Computed values

Calculations on 4H-SiC (started as P63mc (form 2)) with r2SCAN yield an energy relative to the P63mc (form 1) phase of 0.20 meV per atom.
Calculations on zinc-blende ZnS (space group F-43m) with r2SCAN (remark: doubtful: it includes the strain energy of another functional's geometry) yield an energy relative to the P63mc (form 1) phase of -0.74 meV per atom.